Simulation summary

PBEsol gives the Mn-decorated (213̄1) twin boundary of hcp-Ru (substituting for Ru, 3.21 solute atoms per nm²) a magnetic moment of the Mn solute of 2.10 μB. TASK predicts that an N vacancy near the interface of pseudomorphic Al0.5Ga0.5N on GaN(0001) (3.5 Å into the Al0.5Ga0.5N from interface 1, the Ga face, (0001), of GaN against Al0.5Ga0.5N, at a site bonded to 2 Al + 2 Ga) (remark: one site in one model; the same calculation in HSE06 missed its lab check) has an effective correlation energy U (charge +2) of -0.32 eV, an effective correlation energy U (charge +1) of 2.91 eV and an effective correlation energy U (charge 0) of 0.33 eV. r²SCAN with HSE06 band edges predicts that a Mn dopant on a Ce site in cubic ceric oxide (remark: less sure for a partly filled d or f shell; r2SCAN misplaces the host's 4f levels; a charge may not be stable; the host's gap may be too narrow; this method missed its lab check) has a transition level above valence band (+3/+2) of 0.76 eV, a transition level below conduction band (+3/+2) of 2.87 eV, a transition level above valence band (+2/+1) of 0.97 eV and a transition level below conduction band (+2/+1) of 2.66 eV. PBEsol on HSE06 geometries gives C on Si's site next to Cl on C's site in 4H-SiC (P63mc) (4H polytype, charge +2, spin 1/2, on the hexagonal site of Si and the quasi-cubic site of C, about Cs symmetry, nucleus: Cl with 3 Si at 2.22 to 2.27 Å and 1 C at 2.53 Å, part of the defect, 2.53 Å from the atom with the most spin) a quadrupole coupling eQVzz/h of ³⁵Cl of 24.3 MHz and a net spin on the atom (in its Voronoi cell) of 0.021 electrons. HSE06 predicts that the Mg-Zn pair (Mg_Al–Zn_Al) in wurtzite AlN (P6₃mc) (charge +1, spin 3/2, about C1 symmetry, nucleus: Mg with 4 N at 1.98 to 2.25 Å, part of the defect, 2.25 Å from the atom with the most spin) (remark: the ground state is unsure; the isotropic part lacks core polarization) has a principal ²⁵Mg hyperfine value (smallest in size) of 3.37 MHz, a principal ²⁵Mg hyperfine value (middle in size) of 4.58 MHz and a principal ²⁵Mg hyperfine value (largest in size) of 5.65 MHz. r²SCAN-D4//ωB97X-D3(BJ) predicts that the metathesis reaction GeH₄ + SiCl₄ → GeH₃Cl + SiHCl₃ in the gas phase (remark: not checked against measurements) has a reaction enthalpy at 298 K of 23.9 kJ/mol. PBEsol ΔSCF on r²SCAN geometries predicts that the N-vacancy pair (N_P–V_P) in cubic InP (F4̄3m) (charge -1, atom: N with 4 In at 2.22 to 2.28 Å, part of the defect) (remark: such values missed their lab check; one k-point can split like atoms by about 0.3 eV) has a core-level N 1s binding-energy shift (relative to N on P's site at charge 0) of -0.48 eV. r²SCAN+rVV10 with HSE06 band edges predicts that Si at an interstitial site (Siᵢ) in ordered Mg₀.₇₅Cd₀.₂₅Te (P4̄3m) (an ordered alloy) (remark: a lower state may be missing; spin-orbit coupling matters here, and is left out; the host's gap may be too narrow) has a transition level above valence band (+2/+1) of 1.25 eV, a transition level below conduction band (+2/+1) of 1.51 eV, a transition level above valence band (+1/0) of 1.49 eV, a transition level below conduction band (+1/0) of 1.26 eV, a transition level above valence band (0/-1) of 2.40 eV and a transition level below conduction band (0/-1) of 0.35 eV. r2SCAN gives a Ga atom (bonded to 4 O; 3.52 Å from the defect) at an O vacancy holding one H (charge -1; as H on metal; the missing O was bonded to 2 In and 2 Zn; nearest metals Zn at 1.7 Å, Zn at 2.0 Å, In at 2.3 Å, In at 2.4 Å and Ga at 3.5 Å) in a-In–Ga–Zn–O with cation ratio In:Ga:Zn = 5:1:3 (remark: such values missed their lab check; a learned potential made the glass; it may ionize in a larger cell; metals trap two of the electrons, and in HSE06 such forms are almost never as stable as charge +1) a quadrupole coupling C_Q of ⁷¹Ga of 22.5 MHz and a field-gradient asymmetry η of 0.59. r²SCAN+rVV10 gives the band of the O-C stretch of CH3 bonded to O (2 modes per cell) at the reacting site after the step O-H* + SiPh(OMe)3 → O-SiPh(OMe)2* + MeOH on hydroxylated α-Al2O3(0001), with 15.3 bridging OH per nm² (1.4 nm² cell) (remark: such values missed their lab check in r2SCAN+rVV10; the product may have lower forms) a harmonic wavenumber (intensity-weighted mean) of 1099 cm-1. r²SCAN+rVV10 gives the reaction Ge-Ge + H2 → Ge-H + H-Ge of one molecule with one Ge-Ge bond in amorphous GeSe (at one 2.72 Å bond picked as typical, with the attacked Ge bonded to 2 Se and 1 Ge, and the leaving Ge to 2 Se and 2 Ge at angles of 114°, 115° and 127° to the bond, in the product) (remark: a learned potential made the glass) a Bader charge of the attacked Ge of 0.74 e, a Bader charge of the leaving Ge of 0.79 e, a Bader charge of the molecule's attacking H of -0.37 e and a Bader charge of the transferred H of -0.31 e. r²SCAN+rVV10 gives one triplet O2 molecule in amorphous Ta2O5 (at one cell's lowest site, centred 2.5 Å from the nearest atom of the undisturbed glass, closest contact O to O 2.65 Å) (remark: not checked against measurements; a learned potential made the glass; the search can miss sites where the gas takes an electron or reacts) a solution energy (from the free gas, negative if bound) of -0.21 eV and a zero-point correction to the solution energy of 0.04 eV.